We ran r2SCAN molecular dynamics on the recoil ejection of NH3 from the surface of NH2/NH-terminated a-Si3N4, reconstructed, then dosed with HF at 5.2 nm⁻² (NH3 kicked as a whole along the outward surface normal, no covalent bonds to the surface, N 2.21 Å below the highest atom, 1.16 nm² cell, 0 K) (remark: not checked against measurements; a learned potential made the glass) and found that its estimated outward translational kinetic energy of emitted NH3 far from the surface, given a recoil of 0.9832 eV is 0.47 eV.